First-principles data

r2SCAN+U shifted to the HSE06 gap run on Fe3Cr2P6TeO24 in R3 finished: n(0) = 1.91, electronic contribution to the dielectric constant = 3.64, refractive index at 589 nm = 1.99, long-wavelength Δn = 0.029, birefringence at 589 nm = 0.052, energy at which direct absorption first reaches 1 per micrometre = 2.63 eV